indium oxybromide [Pmmn] | HSE | computed lowest direct bandgap 3.44 eV
O5TeW [P2_1] | HSE | computed lowest direct bandgap 3.52 eV
In2PO2N [Cmc21] | HSE | computed lowest direct bandgap 1.26 eV
F4FeI2Tl3 [P4/mmm] | HSE | computed lowest direct bandgap 1.63 eV
sodium tetrafluoroaluminate [Cmcm] | HSE | computed lowest direct bandgap 9.39 eV
Cl2NbS2 [P-1] | HSE | computed lowest direct bandgap 2.55 eV
B2KO6Ta [Pmn2_1] | HSE | computed lowest direct bandgap 5.58 eV | computed band gap with SOC 5.24 eV
BrCl8Cs3Ge3 [Pmn2_1] | HSE | computed lowest direct bandgap 2.13 eV
rock-salt scandium mononitride [Fm-3m] | HSE | computed lowest direct bandgap 2.00 eV | ρ 4.33 g/cm³ [experiment: smallest direct gap = 2.1 eV (rock-salt), density = 4.21 g/cm³ (cubic, theoretical (fully dense) density)]
AlF6Ga2K [Fm-3m] | HSE | computed lowest direct bandgap 5.43 eV
CsF2Rb [Pmmn] | r²SCAN | computed lowest direct bandgap 6.20 eV
tin(II) chloride fluoride [P4/nmm] | HSE | computed lowest direct bandgap 3.88 eV